Relaxed structures from a DFT study of B substituting for Si at the coincidence interface of Si-terminated NiSi2(111) with O-terminated α-quartz SiO2(0001)

They can include metastable forms and reference structures, such as a clean host or a free molecule. Learned potentials proposed many of the starting structures, and made any amorphous part.

A slab (BNi37O48Si93), relaxed in r2SCAN with the first 33 atoms held:
179
Lattice="9.52 3.2978 0 -7.616 6.5957 0 0 0 39.83" pbc="T T F"
Si -4.753 6.442 14.971
Si -0.022 7.899 14.964
Si -1.244 3.285 15.147
Si 3.394 4.51 15.31
O 3.27 1.289 15.575
O 0.032 6.485 15.743
O -1.68 4.636 15.944
O 0.027 9.118 16.041
O -0.311 2.35 16.1
O 2.839 5.8 16.13
O -5.038 5.407 16.185
O 3.867 3.497 16.533
Si -0.934 5.776 16.896
Si 3.783 1.877 17.036
Si 0.15 2.378 17.685
Si 2.154 5.787 17.652
Si 0.15 8.963 17.681
Si -5.512 5.615 17.757
Si 5.957 5.669 17.897
Ni -1.815 7.686 18.267
Ni 2.075 1.288 18.502
Ni 4.016 4.518 18.508
Ni 0.282 4.607 18.478
Ni 7.779 4.514 18.612
Ni 2.062 7.893 18.561
Ni -3.65 4.499 18.675
Si 0.188 0.184 19.118
Si 5.871 3.309 19.104
Si 3.953 6.721 19.136
Si 2.116 3.443 19.202
Si -1.652 3.479 19.181
Si -3.659 6.703 19.183
Si 0.157 6.785 19.164
O 6.504 5.01 6.496
O -1.655 6.467 6.518
O 3.001 8.058 6.52
O 1.878 3.205 6.591
O 7.27 3.974 7.47
O 2.553 2.158 7.619
O 3.386 6.952 7.629
O -1.048 5.499 7.657
Si 6.283 5.104 8.095
Si -2.12 6.658 8.056
Si 2.556 8.285 8.059
Si 1.56 3.321 8.173
O -3.593 6.279 8.53
O 1.03 8.226 8.506
O 0.141 2.891 8.77
O 4.914 4.627 8.764
O -2.545 2.992 8.951
O -6.207 6.035 9.01
O -1.568 7.864 8.972
O 2.234 4.482 9.074
Si -0.123 8.196 9.628
Si -1.129 3.175 9.727
Si -4.748 6.306 9.651
Si 3.676 4.712 9.79
O -0.962 4.664 10.328
O 2.785 1.158 10.359
O 7.365 3.02 10.395
O 3.719 6.163 10.495
O -4.414 5.135 10.727
O 0.254 7.02 10.678
O -1.154 2.113 10.947
O 3.826 3.551 10.912
Si -0.33 5.701 11.4
Si 3.157 2.211 11.523
Si 4.387 7.219 11.521
Si 7.902 4 11.571
O 0.895 5.058 12.248
O 1.781 2.588 12.299
O 9.199 3.352 12.261
O -1.571 6.128 12.33
O 3.183 7.823 12.387
O 4.251 1.547 12.493
O 5.462 6.5 12.49
O 6.714 4.216 12.661
Si 1.129 3.764 13.206
Si 2.359 8.916 13.215
Si -2.46 7.067 13.274
Si 5.924 5.343 13.522
O -0.34 3.455 13.807
O 1.262 8.058 14.028
O -3.474 6.053 14.055
O -6.125 6.485 14.111
O -1.445 7.94 14.192
O 4.628 4.77 14.31
O 2.152 3.993 14.433
O -2.619 2.598 14.68
Si -1.744 7.787 20.622
Si 0.227 4.539 20.743
Si 4.002 4.473 20.738
Si 2.102 1.247 20.752
Si 7.814 4.533 20.819
Si 2.095 7.834 20.787
Si -3.572 4.55 20.857
Ni 5.907 3.386 21.53
Ni 4.014 6.688 21.527
Ni 0.2 0.143 21.584
Ni -1.669 3.432 21.603
Ni 2.108 3.435 21.616
Ni -3.623 6.741 21.595
Ni 0.177 6.742 21.564
Si 0.216 2.328 22.322
Si 4.005 2.324 22.307
Si -5.522 5.609 22.29
Si -1.702 5.643 22.306
Si 2.088 5.638 22.295
Si 5.924 5.607 22.283
Si 0.197 8.928 22.291
Si 0.197 0.132 23.895
Si -1.689 3.436 23.901
Si 2.116 3.423 23.907
Si 5.9 3.423 23.852
Si -3.613 6.707 23.886
Si 0.204 6.741 23.873
Si 4.005 6.704 23.859
Ni 4.017 2.302 24.638
Ni -5.517 5.582 24.629
Ni -1.692 5.638 24.631
Ni 2.1 5.637 24.646
Ni 5.91 5.629 24.623
Ni 0.186 8.945 24.626
Ni 0.209 2.332 24.654
Si 2.101 1.18 25.388
Si -3.597 4.526 25.415
Si 0.216 4.541 25.427
Si 4.009 4.52 25.372
Si 7.798 4.551 25.416
Si -1.691 7.824 25.419
Si 2.084 7.827 25.419
Si 4.004 2.245 26.966
Si 0.193 2.325 26.979
Si -1.645 5.645 26.965
Si 0.16 8.976 26.969
Si -5.519 5.46 27.062
Si 2.212 5.688 27.073
Si 5.802 5.691 27.053
Ni 4.014 4.379 27.622
Ni 2.073 1.142 27.652
Ni 0.229 4.537 27.718
Ni -3.476 4.593 27.69
Ni 7.793 4.58 27.7
Ni -1.678 7.821 27.73
Ni 1.967 7.888 27.692
Si 2.106 3.367 28.387
Si 0.163 0.131 28.512
Si -1.685 3.44 28.544
Si 5.915 3.443 28.491
Si -3.601 6.738 28.499
Ni 3.996 6.709 28.517
Si 0.202 6.712 28.566
Si 2.104 1.173 30.003
Si -3.765 4.441 30.007
Si 3.958 4.603 29.962
Si 2.241 7.724 30.022
Si 0.12 4.508 30.094
Si 7.82 4.461 30.087
Si -1.682 7.818 30.112
Ni 2.008 3.38 30.577
Ni 5.847 3.39 30.72
Ni -7.369 6.651 30.774
Ni -3.618 6.726 30.758
Ni 0.239 6.702 30.849
Ni -1.799 3.38 30.852
Ni 3.983 6.648 31.021
Si 3.917 2.402 31.549
Si -1.715 5.694 31.548
Si -5.479 5.629 31.646
Si 0.207 8.915 31.606
Si 0.344 2.229 31.69
Si 2.087 5.472 31.661
B 5.909 6.308 31.774
Ni 4.691 4.806 32.384
Si -1.656 2.197 32.937
Si 2.277 3.463 33.013
Si 6.475 3.579 33.12
Si -2.572 4.262 33.193
Si 4.593 7.071 33.286

A slab (BNi37O48Si93), relaxed in r2SCAN with the first 33 atoms held:
179
Lattice="9.52 3.2978 0 -7.616 6.5957 0 0 0 39.83" pbc="T T F"
Si -4.753 6.442 14.971
Si -0.022 7.899 14.964
Si -1.244 3.285 15.147
Si 3.394 4.51 15.31
O 3.27 1.289 15.575
O 0.032 6.485 15.743
O -1.68 4.636 15.944
O 0.027 9.118 16.041
O -0.311 2.35 16.1
O 2.839 5.8 16.13
O -5.038 5.407 16.185
O 3.867 3.497 16.533
Si -0.934 5.776 16.896
Si 3.783 1.877 17.036
Si 0.15 2.378 17.685
Si 2.154 5.787 17.652
Si 0.15 8.963 17.681
Si -5.512 5.615 17.757
Si 5.957 5.669 17.897
Ni -1.815 7.686 18.267
Ni 2.075 1.288 18.502
Ni 4.016 4.518 18.508
Ni 0.282 4.607 18.478
Ni 7.779 4.514 18.612
Ni 2.062 7.893 18.561
Ni -3.65 4.499 18.675
Si 0.188 0.184 19.118
Si 5.871 3.309 19.104
Si 3.953 6.721 19.136
Si 2.116 3.443 19.202
Si -1.652 3.479 19.181
Si -3.659 6.703 19.183
Si 0.157 6.785 19.164
O 6.503 5.01 6.5
O -1.651 6.468 6.521
O 3.002 8.056 6.523
O 1.877 3.208 6.594
O 7.272 3.973 7.472
O 2.552 2.16 7.621
O 3.39 6.951 7.632
O -1.045 5.499 7.66
Si 6.284 5.103 8.099
Si -2.116 6.658 8.06
Si 2.559 8.283 8.062
Si 1.56 3.323 8.176
O -3.589 6.28 8.533
O 1.033 8.223 8.511
O 0.141 2.893 8.773
O 4.915 4.625 8.769
O -2.545 2.992 8.954
O -6.204 6.035 9.011
O -1.566 7.865 8.975
O 2.235 4.483 9.078
Si -0.12 8.197 9.632
Si -1.129 3.177 9.729
Si -4.746 6.306 9.652
Si 3.676 4.713 9.794
O -0.964 4.667 10.329
O 2.784 1.159 10.36
O 7.368 3.022 10.396
O 3.721 6.164 10.497
O -4.413 5.137 10.729
O 0.254 7.022 10.683
O 3.825 3.552 10.915
O -1.153 2.116 10.951
Si -0.328 5.7 11.402
Si 3.158 2.21 11.524
Si 4.387 7.22 11.523
Si 7.902 4.003 11.573
O 0.897 5.054 12.246
O 1.783 2.584 12.303
O 9.198 3.355 12.266
O -1.568 6.124 12.336
O 3.181 7.826 12.385
O 4.255 1.545 12.49
O 5.46 6.503 12.494
O 6.712 4.218 12.66
Si 1.13 3.762 13.207
Si 2.359 8.917 13.215
Si -2.459 7.066 13.276
Si 5.924 5.344 13.523
O -0.34 3.454 13.808
O 1.262 8.059 14.028
O -3.474 6.053 14.056
O -6.124 6.485 14.111
O -1.446 7.941 14.193
O 4.628 4.769 14.31
O 2.152 3.993 14.433
O -2.619 2.598 14.681
Si -1.743 7.788 20.62
Si 0.229 4.541 20.743
Si 4.002 4.474 20.738
Si 2.104 1.249 20.752
Si 7.815 4.536 20.819
Si 2.096 7.836 20.786
Si -3.57 4.552 20.857
Ni 5.908 3.387 21.525
Ni 4.015 6.69 21.526
Ni 0.201 0.146 21.584
Ni -1.668 3.433 21.603
Ni 2.109 3.435 21.62
Ni -3.621 6.743 21.597
Ni 0.18 6.745 21.563
Si 0.215 2.33 22.327
Si 4.007 2.327 22.31
Si -5.522 5.611 22.287
Si -1.699 5.645 22.305
Si 2.089 5.639 22.296
Si 5.925 5.607 22.28
Si 0.197 8.931 22.294
Si 5.9 3.427 23.848
Si 0.193 0.135 23.895
Si -1.689 3.441 23.899
Si 2.115 3.422 23.91
Si -3.614 6.711 23.886
Si 0.206 6.743 23.871
Si 4 6.707 23.857
Ni 4.022 2.307 24.644
Ni -5.523 5.586 24.627
Ni -1.687 5.645 24.63
Ni 2.099 5.636 24.65
Ni 5.91 5.633 24.617
Ni 0.183 8.947 24.629
Ni 0.203 2.333 24.662
Si 2.104 1.184 25.387
Si -3.596 4.532 25.399
Si 0.215 4.542 25.432
Si 4.01 4.524 25.374
Si 7.791 4.551 25.425
Si -1.689 7.824 25.433
Si 2.083 7.827 25.416
Si 4.012 2.244 26.971
Si 0.191 2.323 26.985
Si -1.637 5.651 26.964
Si 5.806 5.695 27.04
Si 0.159 8.966 26.97
Si -5.518 5.465 27.057
Si 2.21 5.681 27.072
Ni 2.083 1.146 27.65
Ni 4.023 4.379 27.628
Ni 0.227 4.535 27.725
Ni -3.473 4.604 27.667
Ni 7.783 4.57 27.713
Ni 1.971 7.88 27.692
Ni -1.674 7.814 27.759
Si 2.105 3.369 28.392
Si 0.173 0.13 28.494
Si -1.691 3.44 28.538
Si 5.912 3.429 28.503
Si -3.606 6.737 28.506
Ni 4.017 6.712 28.51
Si 0.207 6.706 28.588
Si 2.095 1.191 30.003
Si -3.76 4.501 29.995
Si 3.936 4.646 29.954
Si 2.206 7.753 30.02
Si 0.096 4.51 30.108
Si 7.813 4.481 30.067
Si -1.677 7.844 30.143
Ni 2.003 3.398 30.581
Ni 0.22 0.083 30.762
Ni -1.815 3.353 30.839
Ni 5.869 3.455 30.76
Ni -3.621 6.771 30.76
Ni 0.235 6.693 30.888
Ni 3.939 6.694 30.967
Si 3.915 2.411 31.538
Si -1.752 5.672 31.585
Si 0.223 8.915 31.628
Si 0.335 2.248 31.667
B 6.462 5.258 31.719
Si 2.115 5.47 31.711
Si -5.491 5.635 31.651
Ni 4.593 4.814 32.354
Si -2.835 4.057 32.907
Si 2.295 3.442 33.028
Si -1.477 2.246 33.187
Si 6.514 3.688 33.182
Si 4.356 7.063 33.262
